Computed values

Cs3P2I9 in P-3m1 by r²SCAN+rVV10 => bulk modulus 16 GPa
Hf4ZrN4 in I4/m by r²SCAN+rVV10 => bulk modulus 243 GPa
A15 Nb3Te by DFT (LDA) => bulk modulus 192 GPa
MnNi3Ga in Immm by DFT-r2SCAN => bulk modulus 176 GPa
Sc2BiO in P63/mmc by r²SCAN+rVV10 => bulk modulus 106 GPa
NbHTe2 in P63/mmc by r²SCAN+rVV10 => bulk modulus 41 GPa
Co2SiO4 in Imma by r²SCAN+U => bulk modulus 191 GPa [measured: Co2SiO4 (γ, spinel, Fd-3m): bulk modulus = 203 GPa (isothermal, K' fitted simultaneously, hydrostatic compression X-ray diffraction)]
Pu2Ni2In in P4/mbm by DFT-r2SCAN => bulk modulus 90 GPa
LaVGe3 in P63/mmc by DFT-r2SCAN => bulk modulus 90 GPa
MnRhAl2 in I4/mmm by r²SCAN+rVV10 => bulk modulus 144 GPa
AgHg2InS4 in Cm by r²SCAN+rVV10 => bulk modulus 56 GPa
Al2Te3 in R-3c by r²SCAN+rVV10 => bulk modulus 61 GPa
Co3Al3Si4 in Im-3m by DFT-PBEsol => bulk modulus 160 GPa
CaYRh2 in P4/mmm by r²SCAN+rVV10 => bulk modulus 93 GPa
Sc9Al3N2 in P4/mmm by DFT-r2SCAN => bulk modulus 94 GPa
MgZr15Si16 in Cm by DFT-r2SCAN => bulk modulus 143 GPa